## isolated slab with 8 metal-atom layers built from bulk P42/nmc HfO<sub>2</sub> in the (112) orientation, 3 O replaced with 3 NH per face per 36 Å² surface unit cell, indices based on a 3.6 × 3.6 × 5.2 Å unit cell
r2SCAN+rVV10 results
remark: not checked against measurements; sensitive to the arrangement of H
magnitude of the difference between its faces' vacuum levels: 0.00 eV
change in ionisation energy from the bare film (from the bulk band edge, mean of both faces): -0.75 eV

## Si(111), with one H on each top Si atom, recoil ejection of SiH from the surface, kick along the outward normal to the group SiH as a whole, which has 3 Si-Si bonds to the surface and whose Si lies 1.50 Å below the highest atom, 1.15 nm² cell at 0 K
r2SCAN molecular dynamics results
remark: not checked against measurements
outward kinetic energy left to the SiH once it has escaped (estimated after a recoil of 8.74 eV): 0.27 eV
outward kinetic energy left to the SiH once it has escaped (estimated after a recoil of 10.03 eV): 1.89 eV

## In-Ga-Zn oxide (amorphous, 10:1:1 metal atomic ratio), O atom (of those within 4 Å) whose 1s level changes most at an O vacancy (charge 0)
HSE06 ΔSCF on r2SCAN geometries results
remark: not checked against measurements; a learned potential made the glass; most sites may ionize in a larger cell; some sites include a lasting rearrangement of the glass
core-level O 1s binding-energy shift (relative to its element's mean in the defect-free film, mean over 14 sites): 0.06 eV
core-level O 1s binding-energy shift (relative to its element's mean in the defect-free film, lowest of 14 sites): -0.61 eV
core-level O 1s binding-energy shift (relative to its element's mean in the defect-free film, highest of 14 sites): 0.55 eV
scatter (1σ) of the core-level O 1s binding-energy shift (over 14 sites): 0.41 eV
core-level O 1s binding-energy shift (relative to its element's mean in the defect-free film, mean over the 3 sites where it's bonded to 2 In and 1 Ga): 0.35 eV
core-level O 1s binding-energy shift (relative to its element's mean in the defect-free film, mean over the 5 sites where it's bonded to 4 In): 0.01 eV

## missing O atom with H added, near the boundary of amorphous HfO<sub>2</sub> on amorphous InGaZnO<sub>4</sub>, at a depth of 1.0 Å in amorphous InGaZnO<sub>4</sub> from interface 1
TASK results
remark: one site in one model; the glass itself may hold the carrier; the passivant doesn't stay bonded at the defect; includes a wider rearrangement of the stack; its depth differs with its charge; the same calculation in HSE06 missed its lab check
transition level above valence band of amorphous InGaZnO4 (+3/+1): 2.43 eV